First-principles data

water attack on Si(OH)₂F-OH with Si–O bond rupture under aqueous conditions, microsolvated by 3 additional waters, in pure water, associative channel
functional: ωB97M-V/C-PCM//B3LYP-D4
remark: this method missed its lab check
activation free energy at 25 °C (largest rise from the reactants or any earlier minimum): 66.2 kJ mol⁻¹
log10 of the pseudo-first-order Eyring rate constant per bond in s⁻¹ at 25 °C in pure water: 1.2

the aqueous cleavage of the Zn-S bond of Zn(OH)(H2O)2-SH (a cluster model of ZnS) by water, 3 further explicit waters, in pure water, hydrolysis
functional: PBE0-D3(BJ)/SMD//B3LYP-D4
remark: this method missed its lab check; the metal has fewer neighbors than in many solids, so may react far more easily than its film; the metal may hold too few waters; ωB97M-V's barriers on metals are below measured ones
activation free energy at 25 °C (largest rise from the reactants or any earlier minimum): 69.7 kJ mol⁻¹
log10 of the pseudo-first-order Eyring rate constant per bond in s⁻¹ at 25 °C in pure water: 0.6

HF-mediated Si–O bond scission in the SiO₂ model cluster Si(OH)₂F-OSiH₃ in water, associative attack at 1 molar etchant, with 2 more water molecules included explicitly
functional: LC-ωPBE-D3(BJ)/SMD//B3LYP-D4
remark: this method missed its lab check
activation free energy at 25 °C (largest rise from the reactants or any earlier minimum): 50.9 kJ mol⁻¹
log10 of the pseudo-first-order Eyring rate constant per bond in s⁻¹ at 25 °C and 1 mol/L etchant: 3.9

Si–N bond cleavage in the silicon nitride cluster model Si(NH₂)₂(OH)-NH₂ by two HF molecules in aqueous solution, associative mechanism, 3 additional explicit waters, preformed etchant complex at 1 mol/L
functional: ωB97M-V/SMD//B3LYP-D4
remark: this method missed its lab check; ωB97M-V's Si-N barriers are far below those from measured etch rates
activation free energy at 25 °C (largest rise from the reactants or any earlier minimum): 47.6 kJ mol⁻¹
common logarithm of the transition-state theory (TST) rate per bond per second with 1 molar pre-associated etchant at 25 °C: 4.5

HF-mediated Ge–Si bond scission in the SiGe model cluster GeH₂(SiH₃)-SiH₃ in water, no explicit water beyond the model, etchant concentration 1 mol·L⁻¹, direct mechanism, no adduct formed
functional: r2SCAN-D4/SMD//B3LYP-D4
remark: this method missed its lab check; ωB97M-V's barriers for Ge and SiGe are far above those from measured etch rates
activation free energy at 25 °C (largest rise from the reactants or any earlier minimum): 185.2 kJ mol⁻¹
log10 of the pseudo-first-order Eyring rate constant per bond in s⁻¹ at 25 °C and 1 mol/L etchant: -19.7

HF₂⁻-induced rupture of the Ge–Ge bond in the model germanium cluster Ge(GeH₃)₃-GeH₃ in water with NH₄⁺ present, extra explicit H2O: 3, etchant: 1 mol/L, preassociated, pathway: direct, no adduct
functional: ωB97M-V/SMD//B3LYP-D4
remark: this method missed its lab check; ωB97M-V's barriers for Ge and SiGe are far above those from measured etch rates
activation free energy at 25 °C (largest rise from the reactants or any earlier minimum): 167.1 kJ mol⁻¹
common logarithm of the transition-state theory (TST) rate per bond per second with 1 molar pre-associated etchant at 25 °C: -16.5

water-induced Ge–Si bond scission in aqueous Ge(OH)F₂-SiH₃ (a molecular model of SiGe), microsolvated by 3 additional waters, in pure water, associative channel, not the lowest located
functional: PBE0-D3(BJ)/SMD//B3LYP-D4
remark: this method missed its lab check; rough, as a constrained structure stands in for a saddle; ωB97M-V's barriers for Ge and SiGe are far above those from measured etch rates
activation free energy at 25 °C (largest rise from the reactants or any earlier minimum): 185.7 kJ mol⁻¹

Zr silicate Zr-O scission by OH⁻ (Zr(OSiH₃)₂(OH)-OSiH₃ cluster, aqueous phase), microsolvated by 3 additional H2O, c(etchant) = 1 mol/L, bond hydrolysis
functional: PBE0-D3(BJ)/SMD//B3LYP-D4
remark: this method missed its lab check; the vibrations don't confirm a saddle; the metal has fewer neighbors than in many solids, so may react far more easily than its film; the metal may hold too few waters; ωB97M-V's barriers on metals are below measured ones; forms with a further bridge, which can be much lower, were left out
activation free energy at 25 °C (largest rise from the reactants or any earlier minimum): 46.7 kJ mol⁻¹
log10 of the pseudo-first-order Eyring rate constant per bond in s⁻¹ at 25 °C and 1 mol/L etchant: 4.6

the aqueous cleavage of the Ge-Si bond of GeH3-SiH3 (a cluster model of SiGe) by OH⁻ with N(CH3)4⁺, 3 further explicit waters, etchant at 1 mol/L, its parts already together, direct path with no adduct
functional: PBE0-D3(BJ)/SMD//B3LYP-D4
remark: this method missed its lab check; ωB97M-V's barriers for Ge and SiGe are far above those from measured etch rates
activation free energy at 25 °C (largest rise from the reactants or any earlier minimum): 104.7 kJ mol⁻¹
common logarithm of the transition-state theory (TST) rate per bond per second with 1 molar pre-associated etchant at 25 °C: -5.6

oxidative attack of aqueous H₂O₂, together with HCl, on the Ge–Si bond of the SiGe model cluster Ge(SiH₃)₃-SiH₃, concerted oxidation pathway, 3 extra explicit waters, 1 mol L⁻¹ pre-associated etchant
functional: ωB97M-V/SMD//B3LYP-D4
remark: this method missed its lab check; ωB97M-V's barriers for Ge and SiGe are far above those from measured etch rates
activation free energy at 25 °C (largest rise from the reactants or any earlier minimum): 137.1 kJ mol⁻¹
common logarithm of the transition-state theory (TST) rate per bond per second with 1 molar pre-associated etchant at 25 °C: -11.2

reaction of H₃O⁺(aq) with the SiO₂ model cluster Si(OH)₂F-OSi(OH)₃ that hydrolyzes the Si–O bond, associative attack at 1 molar etchant, with 6 more water molecules included explicitly
functional: ωB97M-V/SMD//B3LYP-D4
remark: this method missed its lab check; probably too high, as the hydronium must stay beside the bond
activation free energy at 25 °C (largest rise from the reactants or any earlier minimum): 55.5 kJ mol⁻¹
log10 of the pseudo-first-order Eyring rate constant per bond in s⁻¹ at 25 °C and 1 mol/L etchant: 3.1
log10 of the bimolecular Eyring rate constant per bond (L mol⁻¹ s⁻¹, 25 °C, dilute limit): 3.1

the aqueous cleavage of the Si-O bond of SiF3-OSi(OH)3 (a cluster model of SiO2) by water, 6 further explicit waters, in pure water, associative path
functional: LC-ωPBE-D3(BJ)/SMD//B3LYP-D4
remark: this method missed its lab check
activation free energy at 25 °C (largest rise from the reactants or any earlier minimum): 31.8 kJ mol⁻¹
log10 of the pseudo-first-order Eyring rate constant per bond in s⁻¹ at 25 °C in pure water: 7.2

H₃PO₄-mediated Ti–O bond scission in the TiO₂ model cluster Ti(OH)F₂-OTi(OH)₃ in water, 3 added explicit waters, c(etchant) = 1 mol/L, via initial addition of the new group to the metal
functional: r2SCAN-D4/SMD//B3LYP-D4
remark: this method missed its lab check; the metal has fewer neighbors than in many solids, so may react far more easily than its film; the metal may hold too few waters; ωB97M-V's barriers on metals are below measured ones; forms with a further bridge, which can be much lower, were left out
activation free energy at 25 °C (largest rise from the reactants or any earlier minimum): 54.9 kJ mol⁻¹
log10 of the pseudo-first-order Eyring rate constant per bond in s⁻¹ at 25 °C and 1 mol/L etchant: 3.2

Si–O bond scission by water in the low-k SiOCH cluster model Si(CH₃)₂(OH)–OH under aqueous conditions, microsolvated by 3 additional waters, in pure water, associative channel
functional: LC-ωPBE-D3(BJ)/SMD//B3LYP-D4
remark: this method missed its lab check
activation free energy at 25 °C (largest rise from the reactants or any earlier minimum): 137.9 kJ mol⁻¹
log10 of the pseudo-first-order Eyring rate constant per bond in s⁻¹ at 25 °C in pure water: -11.4

Si-Si bond rupture of SiH-Si under attack by HF₂⁻ (with NH₄⁺) in aqueous solution, at a corner of a ten-atom cage of silicon with H caps, as on a (111) face (cluster model), alternative to the most favorable pathway found, direct with no intermediate adduct, 3 additional explicit H₂O, 1 M preformed etchant complex
functional: PBE0-D3(BJ)/SMD//B3LYP-D4
remark: this method missed its lab check
activation free energy at 25 °C (largest rise from the reactants or any earlier minimum): 128.1 kJ mol⁻¹

GeH₂(OH)-GeH₃ + H2O + H₃O⁺ in water, Ge-Ge bond cleavage by acid hydrolysis (cluster model of germanium), direct mechanism with no adduct intermediate, 3 additional explicit waters, etchant concentration 1 mol/L
functional: LC-ωPBE-D3(BJ)/SMD//B3LYP-D4
remark: this method missed its lab check; probably too high, as the hydronium must stay beside the bond; ωB97M-V's barriers for Ge and SiGe are far above those from measured etch rates
activation free energy at 25 °C (largest rise from the reactants or any earlier minimum): 194.6 kJ mol⁻¹
log10 of the pseudo-first-order Eyring rate constant per bond in s⁻¹ at 25 °C and 1 mol/L etchant: -21.3

F⁻-assisted Ge–Si bond oxidation by H₂O₂ in water for the GeH(SiH₃)(OH)-SiH₃ cluster model of SiGe, 3 extra explicit H2O, preassociated etchant at 1 mol/L, multistep oxidation
functional: LC-ωPBE-D3(BJ)/SMD//B3LYP-D4
remark: this method missed its lab check; ωB97M-V's barriers for Ge and SiGe are far above those from measured etch rates
activation free energy at 25 °C (largest rise from the reactants or any earlier minimum): 122.1 kJ mol⁻¹
common logarithm of the transition-state theory (TST) rate per bond per second with 1 molar pre-associated etchant at 25 °C: -8.6

the aqueous oxidation of the Si-C bond of Si(OH)2F-CH3 (a cluster model of a low-k organosilicate) by H2O2, 3 further explicit waters, etchant at 1 mol/L, multistep oxidation
functional: ωB97M-V/SMD//B3LYP-D4
remark: this method missed its lab check; probably too high, as this functional overestimates saddles with a long O-O bond
activation free energy at 25 °C (largest rise from the reactants or any earlier minimum): 158.8 kJ mol⁻¹
log10 of the pseudo-first-order Eyring rate constant per bond in s⁻¹ at 25 °C and 1 mol/L etchant: -15.0
log10 of the bimolecular Eyring rate constant per bond (L mol⁻¹ s⁻¹, 25 °C, dilute limit): -15.0

aqueous cleavage of the Si-O bond of Si(OH)3-OB(OH)3⁻ (a cluster model of borosilicate glass) by H3PO4 with H3O⁺, associative mechanism, 3 additional explicit waters, preformed etchant complex at 1 mol/L
functional: ωB97M-V/C-PCM//B3LYP-D4
remark: this method missed its lab check
activation free energy at 25 °C (largest rise from the reactants or any earlier minimum): 56.9 kJ mol⁻¹
common logarithm of the transition-state theory (TST) rate per bond per second with 1 molar pre-associated etchant at 25 °C: 2.8

the aqueous cleavage of the Ga-P bond of Ga(OH)2(H2O)-PH2 (a cluster model of GaP) by H3PO4, no further explicit waters, etchant at 1 mol/L, a path on which the metal first binds the new group
functional: ωB97M-V/SMD//B3LYP-D4
remark: this method missed its lab check; the metal has fewer neighbors than in many solids, so may react far more easily than its film; the metal may hold too few waters; ωB97M-V's barriers on metals are below measured ones
activation free energy at 25 °C (largest rise from the reactants or any earlier minimum): 64.0 kJ mol⁻¹
log10 of the pseudo-first-order Eyring rate constant per bond in s⁻¹ at 25 °C and 1 mol/L etchant: 1.6

the aqueous cleavage of the Si-Si bond of SiHF2-SiH3 (a cluster model of silicon) by water (helped by NH3), 3 further explicit waters, etchant at 1 mol/L, associative path
functional: r2SCAN-D4/SMD//B3LYP-D4
remark: this method missed its lab check
activation free energy at 25 °C (largest rise from the reactants or any earlier minimum): 49.6 kJ mol⁻¹
log10 of the pseudo-first-order Eyring rate constant per bond in s⁻¹ at 25 °C and 1 mol/L etchant: 4.1

H₃O⁺-driven hydrolytic Si–C bond breaking in aqueous solution for SiF₃–CH₂Cl, a cluster model of an unexposed or plasma-treated low-k film, associative attack at 1 molar etchant, with 3 more water molecules included explicitly
functional: r2SCAN-D4/SMD//B3LYP-D4
remark: this method missed its lab check; probably too high, as the hydronium must stay beside the bond
activation free energy at 25 °C (largest rise from the reactants or any earlier minimum): 159.1 kJ mol⁻¹
log10 of the pseudo-first-order Eyring rate constant per bond in s⁻¹ at 25 °C and 1 mol/L etchant: -15.1

the aqueous cleavage of the Ge-Ge bond of GeH2(OH)-GeH3 (a cluster model of germanium) by HF with H3O⁺, 3 further explicit waters, etchant at 1 mol/L, its parts already together, direct path with no adduct
functional: LC-ωPBE-D3(BJ)/SMD//B3LYP-D4
remark: this method missed its lab check; ωB97M-V's barriers for Ge and SiGe are far above those from measured etch rates
activation free energy at 25 °C (largest rise from the reactants or any earlier minimum): 169.5 kJ mol⁻¹
common logarithm of the transition-state theory (TST) rate per bond per second with 1 molar pre-associated etchant at 25 °C: -16.9

the aqueous cleavage of the Si-N bond of SiF3-NHSiH3 (a cluster model of silicon nitride) by HF, 4 further explicit waters, etchant at 1 mol/L, an alternative to the lowest path found, associative path
functional: DLPNO-CCSD(T)/CBS//B3LYP-D4 plus ωB97M-V/SMD solvation
remark: this method missed its lab check; ωB97M-V's Si-N barriers are far below those from measured etch rates
activation free energy at 25 °C (largest rise from the reactants or any earlier minimum): 47.4 kJ mol⁻¹